Crystal & Symmetry & System & Functional & Remark & Result \\
\hline
Pt & Fm$\bar{3}$m & free-standing 0.68 nm thick (111) film, 3-atomic-layer slab, ordered N adsorption on the top side at a coverage of 7.5 × 10¹⁴ atoms/cm², conduction along [10$\bar{1}$] at 300 K & RPBE on rescaled PBEsol geometries & not checked against measurements & ballistic conductance per unit width 7.97 G₀/nm; specific ballistic conductance G$_{b}$/A 0.893 ×10¹⁵ S/m²; ratio of ballistic conductance per cross-sectional area to that of the bulk 0.444; electrical conductivity normalized to the bulk value for the same constant relaxation time 0.276; fraction of the adsorbate-free film's ballistic conductance along the same lattice direction 0.494 \\
TiSi2 & Fddd & free-standing 0.87 nm thick (111) film, with a the shortest axis and c the longest, 14 atomic layers, both faces Si-terminated and cut 0.28 Å above the next Si layer, with 4.4 N atoms/nm² adsorbed in an ordered layer on the top face, 300 K, current along [1-10] & r²SCAN & not checked against measurements & ballistic electrical conductance per unit width with a rigid -0.2 eV shift of the Fermi level 4.74 G₀/nm; ballistic electrical conductance per unit width with a rigid -0.1 eV shift of the Fermi level 4.55 G₀/nm; ballistic electrical conductance per unit width with a rigid +0.1 eV shift of the Fermi level 4.52 G₀/nm; ballistic electrical conductance per unit width with a rigid +0.2 eV shift of the Fermi level 4.14 G₀/nm \\
TaN & Fm-3m & free-standing 0.47 nm thick (110) film, 3 atomic layers, 300 K, current along [001] & PBEsol on rescaled r2SCAN geometries & not checked against measurements; functionals differ widely on its moments & ballistic electrical conductance per unit width with a rigid -0.2 eV shift of the Fermi level 5.53 G₀/nm; ballistic electrical conductance per unit width with a rigid -0.1 eV shift of the Fermi level 5.74 G₀/nm; ballistic electrical conductance per unit width with a rigid +0.1 eV shift of the Fermi level 6.12 G₀/nm; ballistic electrical conductance per unit width with a rigid +0.2 eV shift of the Fermi level 5.64 G₀/nm \\
OsAl & Pm-3m & free-standing 0.78 nm thick (111) film, 9 atomic layers, both faces Al-terminated, 300 K, current along [10-1] & RPBE on rescaled r2SCAN geometries & not checked against measurements & ballistic electrical conductance per unit width with a rigid -0.2 eV shift of the Fermi level 8.53 G₀/nm; ballistic electrical conductance per unit width with a rigid -0.1 eV shift of the Fermi level 6.79 G₀/nm; ballistic electrical conductance per unit width with a rigid +0.1 eV shift of the Fermi level 7.74 G₀/nm; ballistic electrical conductance per unit width with a rigid +0.2 eV shift of the Fermi level 7.25 G₀/nm \\